First-principles data

1. reaction Ir(EtCp)(chd)* → Ir(chd)* + (EtCp)* on Ir(211) precovered with 5.5 H per nm², 1.82 nm² cell, chd: 1,3-cyclohexadiene: RPBE//rev-vdW-DF2 energy of the transition state relative to the gas-phase reactant -0.18 eV, energy of the transition state less that on the clean surface, both relative to the gas 1.65 eV
2. reaction Al(CH3)2Cl* → Al(CH3)Cl* + CH3* on Al-terminated RuAl(100) precovered with 3.1 (Cp) per nm², 1.61 nm² surface supercell: r2SCAN+rVV10//rev-vdW-DF2 (remark: the same calculation in rev-vdW-DF2 missed its lab check on clean surfaces' barriers; the saddle has no imaginary mode on a rigid slab; any barrier to entering the layer is left out) energy of the transition state relative to the gas-phase reactant 0.57 eV
3. loss of one F atom from adsorbed MoF6 to the Mo(110) surface, leaving MoF5* and F*, at a CH3 precoverage of 3.6 per nm², 1.12 nm² surface supercell: optB88-vdW//rev-vdW-DF2 (remark: the same calculation in rev-vdW-DF2 missed its lab check on clean surfaces' barriers; any barrier to entering the layer is left out; the saddle is mainly another motion than the bond's breaking; further bonds break past the saddle) energy of the transition state relative to the gas-phase reactant -2.47 eV
4. the reaction Ru(cymene)(tmm)* → Ru(cyclo[C(C(CH3)2)CHCHC(CH3)CHCH])(tmm)* + H* on Ru(0001) precovered with 7.5 CO per nm², 1.59 nm² cell, cymene: p-cymene, tmm: trimethylenemethane: r2SCAN+rVV10//rev-vdW-DF2 (remark: the same calculation in rev-vdW-DF2 missed its lab check on clean surfaces' barriers; the barrier may be far too high, as the path may not begin at the reactant's lowest pose; any barrier to entering the layer is left out) energy of the transition state relative to the gas-phase reactant -1.47 eV
5. the reaction CoCp(CO)2* → Co(CO)2* + (Cp)* on Si-terminated CoSi2(111) precovered with 3.4 (Cp) per nm², 1.49 nm² cell: RPBE//rev-vdW-DF2 (remark: the barrier may be far too high, as the path may not begin at the reactant's lowest pose; the layer rearranges into a higher form than its reference, and a lower one may exist; the search may have missed a lower arrangement of the layer; DFT didn't follow the whole path) energy of the transition state relative to the gas-phase reactant 3.26 eV
6. reaction Al(N(CH3)2)3* → Al(N(CH3)2)2* + N(CH3)2* on Al/Sc-terminated Al3Sc(111) precovered with 6.9 Cl per nm², 2.03 nm² surface supercell: RPBE//rev-vdW-DF2 energy of the transition state relative to the gas-phase reactant 2.12 eV, energy of the transition state less that on the clean surface, both relative to the gas 1.88 eV
7. reaction SiH3N(CH3)2* → N(CH3)2* + SiH3* on Co/Si-terminated CoSi(100) precovered with 1.9 (EtCp) per nm², 1.56 nm² surface supercell: optB88-vdW//rev-vdW-DF2 (remark: the same calculation in rev-vdW-DF2 missed its lab check on clean surfaces' barriers; only an estimate, as no saddle converged) energy of the transition state relative to the gas-phase reactant -0.63 eV
8. elementary step CH2CHCHCH2* → CH2CHCCH2* + H* on O-covered Rh(211) with 5.6 preadsorbed O atoms per nm², 1.07 nm² surface supercell: r2SCAN+rVV10//rev-vdW-DF2 (remark: the same calculation in rev-vdW-DF2 missed its lab check on clean surfaces' barriers; the layer rearranges into a higher form than its reference, and a lower one may exist; the search may have missed a lower arrangement of the layer; any barrier to entering the layer is left out; the slab's lower magnetic state isn't used) energy of the transition state relative to the gas-phase reactant -1.47 eV
9. SiH3Cl* dissociation into SiH2Cl* and H* on Si-terminated TaSi2(10-12) with 9.2 preadsorbed Cl atoms per nm², 1.53 nm² surface supercell: RPBE//rev-vdW-DF2 (remark: the layer has a lower arrangement that the search missed; the barrier may be too high, as the path starts above the reactants' lowest state; the surface itself rearranges; counts from the reactant's rearranged layer; the top may be too high, as its layer is in a higher form than the reactant's; may include a further rebuilding of the surface; the layer is metastable) energy of the transition state relative to the gas-phase reactant 2.66 eV
10. CH3CH(CH3)CH3* dissociation to CH3CH(CH2)CH3* + H* on the (110) face of Al-terminated D0₂₃ (ZrAl3-type) ZrAl3: RPBE//rev-vdW-DF2 energy of the transition state relative to the gas-phase reactant 1.70 eV
11. reaction Si2H6* → 2 SiH3* on Si-terminated tetragonal WSi2(112) precovered with 9.6 CO per nm², 1.24 nm² surface supercell: rev-vdW-DF2 (remark: this method missed its lab check on clean surfaces' barriers; the layer has a lower arrangement that the search missed; the saddle has no imaginary mode on a rigid slab; the surface itself rearranges; counts from the reactant's rearranged layer; the top may be too high, as its layer is in a higher form than the reactant's; the search may have missed a lower arrangement of the layer; may include a further rebuilding of the surface; the layer is metastable; DFT didn't follow the whole path) energy of the transition state relative to the gas-phase reactant 1.44 eV, energy of the transition state less that on the clean surface, both relative to the gas 1.28 eV
12. fragmentation of adsorbed SiH3N(CH3)2 into adsorbed SiH2N(CH3)2 and one hydrogen adatom on the Si-terminated (112) face of tetragonal MoSi2 with silicon predeposited at an areal density of 16.9 atoms/nm², 1.24 nm² surface supercell: RPBE//rev-vdW-DF2 (remark: the layer has a lower arrangement that the search missed; the surface itself rearranges; the layer rearranges into a lower form than its reference) energy of the transition state relative to the gas-phase reactant 0.90 eV
13. reaction CH4* → CH3* + H* on Si-terminated MnP-type RhSi(011) (axes b < a < c) precovered with 8.8 CH3 per nm², 1.58 nm² surface supercell: r2SCAN+rVV10//rev-vdW-DF2 (remark: the same calculation in rev-vdW-DF2 missed its lab check on clean surfaces' barriers; the layer has a lower arrangement that the search missed; the barrier may be too high, as the path starts above the reactants' lowest state; counts from the reactant's rearranged layer; the top may be too high, as its layer is in a higher form than the reactant's; the search may have missed a lower arrangement of the layer; the barrier may be too low, as DFT didn't follow the whole path) energy of the transition state relative to the gas-phase reactant 1.86 eV, energy of the transition state less that on the clean surface, both relative to the gas 0.91 eV
14. SiCl3F* → SiCl2F* + Cl* on Si-terminated HfSi(210) (b < c < a): RPBE//rev-vdW-DF2 (remark: the saddle is mainly another motion than the bond's breaking) energy of the transition state relative to the gas-phase reactant 0.56 eV
15. the reaction H2* → 2 H* on Al-terminated γ-TiAl(110) precovered with 10.2 CH3 per nm², 1.37 nm² cell: r2SCAN+rVV10//rev-vdW-DF2 (remark: the same calculation in rev-vdW-DF2 missed its lab check on clean surfaces' barriers; the layer has a lower arrangement that the search missed; the surface itself rearranges; counts from the reactant's rearranged layer; may include a further rebuilding of the surface; the slab's lower magnetic state isn't used) energy of the transition state relative to the gas-phase reactant 1.13 eV, energy of the transition state less that on the clean surface, both relative to the gas 0.30 eV